First-principles data

Crystal & Symmetry & Functional & Mixing energy relative to CuGaTe$_2$ and CuAlTe$_2$ in the I-42d structure [meV/atom] \\
\hline
Cu$_2$AlGaTe$_4$ & C2 & SevenNet-0 (machine-learned potential) & -3.185 \\